Computed values

1. cubic zinc sulfide, silicon at the sulfur position (SiS), best-case growth conditions for incorporation, μ_Si = 0 eV and μ_S = -1.97 eV with the elemental standard states as zero: r2SCAN with HSE06 band edges + a polaron self-interaction correction (remark: not checked against measurements) E_f(q = -1, EF = E_VBM) 4.69 eV
2. orthorhombic antimony selenide, chromium interstitial defect (Cr_i), under the most favourable growth conditions for the dopant, Δμ_Cr = -1.51 eV relative to the elemental phase: r2SCAN+rVV10 with HSE06 band edges (remark: a lower state may be missing; not checked against measurements) E_f(q = +3, EF = E_VBM) -0.85 eV, E_f(q = +2, EF = E_VBM) 0.01 eV, E_f(q = +1, EF = E_VBM) 1.10 eV, E_f(q = 0, EF = E_VBM) 2.08 eV, E_f(q = -1, EF = E_VBM) 3.09 eV, E_f(q = -2, EF = E_VBM) 4.46 eV